DFT results

According to PBEsol, Pb substituting for Sb in Sr2PtNSb (P4/mmm) (1 in 6) has an average DOS within approximately ±0.4 eV of the Fermi level of 0.352 states/eV per atom.

According to PBEsol, La₃Pt₄Ge₄ (Immm) has an average DOS within approximately ±0.4 eV of the Fermi level of 0.666 states/eV per atom.

According to r2SCAN-L, a Sb_Pt center in TiPtSe₃Te (P3m1) (sublattice concentration 1/4) has an average DOS within approximately ±0.4 eV of the Fermi level of 0.478 states/eV per atom.

At the PBEsol level, a neutral V_W center (next to 8 W) in W₃Mo (Fm3̄m) (32 atoms per supercell) (remark: doubtful) shows an average DOS within approximately ±0.4 eV of the Fermi level of 0.476 states/eV per atom.

At the PBEsol level, a Li_Cu center in gamma-TiCu (P4/nmm) (Li doping level: 12.5%) shows an average DOS within approximately ±0.4 eV of the Fermi level of 0.608 states/eV per atom.

At the HISS level, NbB₂ (P6₃/mmc) shows an average DOS within approximately ±0.4 eV of the Fermi level of 0.083 states/eV per atom.

At the TM level, a S_C center in V₂AlC MAX phase (sublattice concentration 1/8) shows an average DOS within approximately ±0.4 eV of the Fermi level of 0.593 states/eV per atom.

According to HSE06, BaZn₂Si₂ (I4/mmm) has an average DOS within approximately ±0.4 eV of the Fermi level of 0.149 states/eV per atom.